DFT results

crystal  symmetry  system  functional  remark  result
rhombohedral ZnTi$_2$N  R$\bar{3}$m  -  PET-MAD-S 1.6 (machine-learned potential)  -  incompressibility 142 GPa
cubic MoBaO$_3$  -  -  HSE12  -  ν (Hill average) 0.277; v$_L$ (polycrystal) 6.980 km s⁻¹; v$_t$ (polycrystal) 3.874 km s⁻¹; Debye temperature from elastic wave velocities 548.5 K
orthorhombic PtCa$_2$O$_4$  Cmmm  under 3 GPa  hybrid DFT (HSE06)  doubtful  orientationally averaged effective hole mass (harmonic average) 1.652 m0
orthorhombic Sn$_4$AlTl$_3$  Cmmm  -  DFT-PBEsol  -  formation energy 0.03 eV per atom
COSe  R3m  -  HSE06+D3  -  volume per atom 25.6 Å^3/atom
C8O4Se2  Pnnm  at 1 GPa  rVV10  -  computed band gap E$_g$ 1.04 eV
HfNi2Si2  I4/mmm  +1% uniaxial strain along [110], other dimensions held  PET-OMAD-S (machine-learned potential)  -  strain energy E$_s$ 0.993 meV atom⁻¹; stress along the uniaxial loading direction (positive for tension) 2.359 GPa
Fe2Ga2Se5  P-3m1  -  BEEF-vdW  not the ground state  net magnetic moment μ 0.82 Bohr magnetons per atom